We ran optB88-vdW//r2SCAN+rVV10 on the reaction WCl5 → WCl4* + Cl* (with one of the surface's O pulled off it and onto the W, so that the unit has no bond to the surface) on Cu2O(100) with 5.6 bridging OH per nm² (a model of copper's native oxide) (1.43 nm² cell) (remark: not checked against measurements; other bonds change too) and found that its reaction energy before product desorption, relative to the separated reactants is -2.15 eV. When gaseous CrOF⁻ (quintet, anion of: fluorooxochromium) is calculated with ωB97X-D3(BJ), the Hirshfeld charge q(Cr) is 0.11 e, the Hirshfeld charge q(O) is -0.65 e, the Hirshfeld charge q(F) is -0.46 e, the Cr Hirshfeld spin population is 3.99, the O Hirshfeld spin population is -0.05 and the F Hirshfeld spin population is 0.06. When scission of surface-bound P(CH₃)₃ into surface-bound P(CH₃)₂ and CH₃ on the Al termination of θ-CuAl₂(001) is calculated with rev-vdW-DF2, the transition-state C–P bond length for the bond being broken is 2.37 Å, the TS imaginary mode frequency with a frozen slab (absolute value) is 409 cm-1, the net Bader charge of the adsorbate at the transition state is -0.77 e and the ZPE correction to E_a,fwd is -0.11 eV. We ran DFT (r2SCAN) on Sb_Ga in α-GaN (spin state with total moment 0 μB for defect charge +2 and 1 μB for defect charge +1) (remark: from an extrapolated curve; such barriers missed their lab check, and real ones can be far lower) and found that its classical electron trapping barrier from configuration-coordinate potential energy curves, defect charge +2 before capture is 0.01 eV, its Marcus barrier height for electron trapping at the defect with charge +2 is 0.02 eV and its Marcus barrier height for hole trapping at the defect with charge +1 is 0.66 eV. We ran transition-state theory on RPBE//r2SCAN+rVV10 on the reaction O-SiH(NMe2)2* + H2O → O-SiH(NMe2)(OH)* + HNMe2 (co-reactant's ligand exchange; following O-H* + SiH(NMe2)3 → O-SiH(NMe2)2* + HNMe2; the grafted Si is bonded to one O of the surface) on α-cristobalite SiO2(101) with 4.9 single silanols per nm² (1.63 nm² cell) (remark: r2SCAN+rVV10 missed its lab check on barriers; a higher saddle may lie on the way) and found that its log10(rate/s⁻¹) per free site from the gas at 1 Torr, 100 °C is -13.1, its log10(rate/s⁻¹) per free site from the gas at 1 Torr, 200 °C is -10.2, its log10(rate/s⁻¹) per free site from the gas at 1 Torr, 300 °C is -8.3 and its log10(rate/s⁻¹) per free site from the gas at 1 Torr, 400 °C is -6.9. When the gas-phase ion-pair dissociation e⁻ + CF₂Br → CFBr⁺ + F⁻ + e⁻ is calculated with ωB97M-V//ωB97X-D3(BJ) (remark: not checked against measurements), the thermodynamic energy threshold E_thr at 0 K is 10.49 eV. We ran ωB97M-V//PBE0-D3(BJ) on the gas-phase reaction In(OtBu)3 + NH3 → In(NH2)(OtBu)2 + tBuOH (remark: not checked against measurements) and found that its reaction enthalpy change, ΔH_rxn (298 K) is 26.8 kJ mol⁻¹, its ΔG (298 K, 1 bar) is 11 kJ mol⁻¹, its ΔG (500 K, 1 bar) is -2 kJ mol⁻¹ and its ΔG (700 K, 1 bar) is -17 kJ mol⁻¹. When a free-standing (-111) film of 3 cation layers cut from monoclinic (P21/c) ZrO2 (in-plane lattice relaxed, with areas as cut, bare) is calculated with r2SCAN+rVV10 (remark: not checked against measurements), the average Bader charge on the cations of cation plane 1, counting inwards from the surface (mean of the two sides) is 2.64 e and the average Bader charge on the cations of cation plane 2, counting inwards from the surface (mean of the two sides) is 2.68 e. We ran r2SCAN-D4//ωB97X-D3(BJ) on Ir(SiH₃)(CO)₄(g) dissociating to Ir(CO)₄(g) and SiH₃(g) (remark: not checked against measurements) and found that its dissociation energy at 0 K is 2.72 eV. We ran harmonic transition-state theory on r2SCAN+rVV10//rev-vdW-DF2 on the reaction Zn(C2H5)2* → Zn(C2H5)* + C2H5* on Mo(110) (remark: the same calculation in rev-vdW-DF2 missed its lab check on barriers; the saddle has no imaginary mode on a rigid slab; it probably has a faster way to split) and found that its log10 of the forward rate coefficient in s⁻¹ at 200 °C is 11.8, its log10 of the forward rate coefficient in s⁻¹ at 300 °C is 12.0, its log10 of the forward rate coefficient in s⁻¹ at 400 °C is 12.1, its log10 of the reverse reaction rate per site in s⁻¹ at unit coverages and 300 °C is 4.7 and its log10 of the reaction probability per gas-surface collision at 300 °C is 0.0. When Naᵢ in TiN (space group Fm-3m) is calculated with optB86b-vdW on r2SCAN geometries (remark: not checked against measurements), the impurity formation energy of Na with μ_Na = E_bulk(Na) is 9.80 eV. We ran transition-state theory on r2SCAN+rVV10 on a single Ru adatom on W(110) with Au in a quarter of its top layer (remark: not checked against measurements; the adatom is metastable, as it's lower once it enters or rearranges the surface; the added element's arrangement is assumed; the prefactor is assumed, and may be tenfold off) and found that its atomic exchange rate per path, adatom with surface atom, at 25 °C is 0.0017 s⁻¹, its atomic exchange rate per path, adatom with surface atom, at 100 °C is 1.9 s⁻¹, its atomic exchange rate per path, adatom with surface atom, at 250 °C is 6000 s⁻¹ and its atomic exchange rate per path, adatom with surface atom, at 400 °C is 520000 s⁻¹. We ran RPBE//rev-vdW-DF2 on the reaction CH3NH* → CH3* + NH* on Al-terminated γ-TiAl(110) and found that its intrinsic activation energy of the surface step, from the adsorbed reactant is 1.82 eV. When the gas-phase reaction Se(hmds)2 → Se(hmds) + hmds (hmds: bis(trimethylsilyl)amido) is calculated with r2SCAN-D4//PBE0-D3(BJ) (remark: not checked against measurements), the bond dissociation enthalpy (BDE) at 298 K is 209.1 kJ mol⁻¹. We ran r2SCAN+rVV10//rev-vdW-DF2 on Al(N(CH₃)₂)2Cl* → Al(N(CH₃)₂)Cl* + N(CH₃)₂* on the Al/Ni-terminated NiAl(110) surface (remark: the same calculation in rev-vdW-DF2 missed its lab check; close to its periodic image, so may depend on the cell's size) and found that its intrinsic activation energy of the surface step, from the adsorbed reactant is 0.87 eV and its E_a,app (from the gas-phase reactant) is -2.00 eV. When the etch step CHF3(g) → CHF2 (on 1 O) + F (on 2 In) (CHF3 breaking its C-F bond) on pristine (111) facet of bixbyite-phase In₂O₃ (1.78 nm² surface cell) is calculated with r2SCAN+rVV10 (remark: charges from the smooth valence density), the transition-state Bader charge q of the reacting indium atom is 1.97 e, the transition-state Bader charge q of the reacting oxygen atom is -1.20 e, the transition-state Bader charge q of the reacting carbon atom is 1.56 e and the transition-state Bader charge q of the reacting fluorine atom is -0.75 e.